DFT results

formula, symmetry, case, functional, surface energy [J/m2]
cadmium mercury zinc selenide (CdHgZnSe3), P3m1, "(11-20) surface plane, 10.5 Å thick film", DFT (PBEsol), 0.26